We ran GGA-PBEsol on anatase-type TiO2 with Ti-site co-doping by 2 In and 1 Mo per 8 formula units (lowest-energy config. found, stress = 0, SG P1, ideal anatase axes, a ≤ b, single domain, const. strain, T = 0 K) (remark: the same calculation in r2SCAN+rVV10 missed its lab check; the cell is polar, so this may be a frozen ferroelectric's response) and found that its smallest eigenvalue of the static dielectric tensor is 19.6, its principal static dielectric constant ε2 (ε1 ≤ ε2 ≤ ε3) is 37.4 and its maximum static dielectric eigenvalue ε_max is 90.0.